B on Ga's site next to a vacancy of Ga in wurtzite GaN (space group P63mc) (charge -1, spin 1, about C1 symmetry, nucleus: Ga with 4 N at 1.93 to 2.00 Å, 2.0 Å from the atom with the most spin) was studied in HSE06 (remark: the isotropic part lacks core polarization), where its principal value of A(⁶⁹Ga) closest to zero equals -44.6 MHz, its gallium-69 hyperfine parameter along the principal axis of second-strongest coupling equals -47.7 MHz and its principal value of A(⁶⁹Ga) with the greatest magnitude equals -50.5 MHz.